Simulation summary

rev-vdW-DF2 predicts that the band of the Si-O stretch of O bonded to Si and Zn (mixed with the Zn-O stretch of O bonded to Si and Zn; one mode per cell) at the reacting site before the step Zn-O-H* + Hf(NMe2)4 → Zn-O-Hf(NMe2)3* + HNMe2 (earlier: ZnMe2 binds at O-H and loses Me as CH4, then H2O replaces the grafted group's Me with OH, releasing CH4) on (101)-oriented alpha-cristobalite SiO2 with 4.9 Q3 Si-OH surface sites per nm² (1.6 nm² surface cell) (remark: not checked against measurements) has an absolute IR intensity A per cell (E-field perpendicular to the surface) of 160 km/mol.

PBEsol gives the band of the bend of OH bonded to two Hf (mixed with the bend of OH bonded to three Hf; the 4th highest in wavenumber of 4 such; one mode per cell) at the reacting site after the step O-H* + HfCl4 → O-HfCl3* + HCl on hydroxylated m-HfO2(001) with 7.6 bridging OH/nm² (1.1 nm² surface cell) (remark: not checked against measurements; the product may have lower forms; less sure, as it couples to atoms that were held) an absolute IR intensity A per cell (E-field perpendicular to the surface) of 33 km/mol.

PBEsol gives the band of the symmetric N-C stretch of CH3 bonded to N (3 modes per cell) at the reacting site after the step O-H* + Hf(NMe2)4 → O-Hf(NMe2)3* + HNMe2 on Si0.5Ge0.5(100), with OH on each dimer's Si and H on its Ge, on alternate sides of the row (1.2 nm² cell) (remark: not checked against measurements; one random arrangement of the alloy; the product may have lower forms; rough, from few k-points) an in-plane IR intensity per cell (x + y) of 500 km/mol.

r²SCAN+rVV10 gives the band of the Si-O stretch of OH bonded to Si (mixed with the bend of OH bonded to Si; motion of the slab's own bonds; 5 modes per cell) at the reacting site after the step O-H* + HfCl4 → O-HfCl3* + HCl on OH–Si(111) with one OH on every atop site (1.2 nm² surface cell) (remark: not checked against measurements; an idealized termination; the product may have lower forms) an absolute IR intensity A per cell (E-field perpendicular to the surface) of 140 km/mol.

rev-vdW-DF2 gives the band of the N-H stretch of weakly hydrogen-bonded NH bonded to two Si (one mode per cell) at the reacting site after the step N-HfCl3* + N2H4 → N-HfCl2(NHNH2)* + HCl (earlier: HfCl4 binds at N-H and loses Cl as HCl) on (0001) surface of β-Si3N4 bearing 6.0 NH2 and 6.0 NH per square nanometer (1.5 nm² surface cell) (remark: not checked against measurements; the product may have lower forms) an absolute IR intensity A per cell (E-field perpendicular to the surface) of 16 km/mol.

PBEsol gives the band of the rock of CH3 bonded to N (the 2nd highest in wavenumber of 3 such; 4 modes per cell) at the reacting site after the step Hf(NMe2)4 → Hf(NMe2)3* + NMe2* on clean Ge(100)-p(2×2) with buckled dimers (1.3 nm² surface cell) (remark: not checked against measurements; another conformer than in r2SCAN+rVV10; the product may have lower forms; rough, from few k-points) an in-plane IR intensity per cell (x + y) of 140 km/mol.

PBEsol gives the band of the rock of NH2 bonded to Al (the lower in wavenumber of 2 such; 2 modes per cell) at the reacting site after the step N-H* + HfCl4 → N-HfCl3* + HCl on AlN(10-10), with one NH2 on each top Al and one H on each top N (0.9 nm² cell) (remark: not checked against measurements; the product may have lower forms; less sure, as it couples to atoms that were held; rough, from few k-points) an in-plane IR intensity per cell (x + y) of 590 km/mol.

rev-vdW-DF2 gives the band of the antisymmetric N-C stretch of CH3 bonded to N (mixed with the rock of CH3 bonded to N; one mode per cell) at the reacting site before the step NMe2* → MeN=CH2* + H* (earlier: NMe2 is adsorbed alone) on bare Mo(110) (1.1 nm² cell) (remark: not checked against measurements) an absolute IR intensity A per cell (E-field perpendicular to the surface) of 0.0 km/mol.

rev-vdW-DF2 predicts that the band of the wag of CH2 bonded to two C (2 modes per cell) at the reacting site after the step Ru(EtCp)2 → C14H17Ru* + H* (Ru(EtCp)2 dissociates at a C-H bond of an ethyl's CH3) on (2×2)-O/Ir(111), 0.25 ML in fcc hollow sites (1.0 nm² surface cell) (remark: not checked against measurements; the product may have lower forms) has an absolute IR intensity A per cell (E-field perpendicular to the surface) of 0.4 km/mol.

PBEsol predicts that the band of the antisymmetric In-C stretch of CH3 bonded to In (one mode per cell) at the reacting site after the step InMe3 → InMe2* + Me* on clean Ru(0001) (1.0 nm² surface cell) (remark: not checked against measurements; the product may have lower forms) has an absolute IR intensity A per cell (E-field perpendicular to the surface) of 0.3 km/mol.

rev-vdW-DF2 gives the band of the bend of OH bonded to Ga (mixed with the rock of CH3 bonded to Si; one mode per cell) at the reacting site after the step O-H* + SiMe3(NMe2) → O-SiMe3* + HNMe2 on a-InGaZnO4 (6.9 OH/nm²) (1.2 nm² surface cell) (remark: not checked against measurements; one small patch, and a learned potential made the glass; the product may have lower forms) an absolute IR intensity A per cell (E-field perpendicular to the surface) of 7.5 km/mol.

r²SCAN+rVV10 gives the band of the Si-O stretch of OH bonded to Si (the higher in wavenumber of 2 such; one mode per cell) at the reacting site before the step O-H* + HfCl4 → O-HfCl3* + HCl on fully OH-covered Si-face 4H-SiC(0001) surface (one OH on each surface Si) (1.0 nm² surface cell) (remark: not checked against measurements; an idealized termination) an absolute IR intensity A per cell (E-field perpendicular to the surface) of 360 km/mol.

rev-vdW-DF2 gives the band of the antisymmetric Al-F stretch of F bonded to two Al (mixed with the Al-F stretch of F bonded to two Al; the higher in wavenumber of 2 such; 2 modes per cell) on fluorinated α-Al2O3(0001), with 15.3 bridging F per nm² (1.4 nm² surface cell) (remark: not checked against measurements) an absolute IR intensity A per cell (E-field perpendicular to the surface) of 58 km/mol.

PBEsol predicts that the band of the rock of CH3 bonded to C (mixed with the wag of CH2 bonded to C and Zn; the 2nd highest in wavenumber of 4 such; one mode per cell) at the reacting site after the step ZnEt2 → ZnEt* + Et* on clean Rh(111) (1.0 nm² surface cell) (remark: not checked against measurements; the product may have lower forms) has an absolute IR intensity A per cell (E-field perpendicular to the surface) of 57 km/mol.

PBEsol predicts that the band of the antisymmetric N-C stretch of CH3 bonded to N (mixed with the rock of CH3 bonded to N; the higher in wavenumber of 2 such; one mode per cell) at the reacting site before the step SiMe3* → SiMe2* + Me* (earlier: SiMe3(NMe2) dissociates at its bond to NMe2) on clean Al(111) (1.1 nm² surface cell) (remark: not checked against measurements) has an absolute IR intensity A per cell (E-field perpendicular to the surface) of 0.0 km/mol.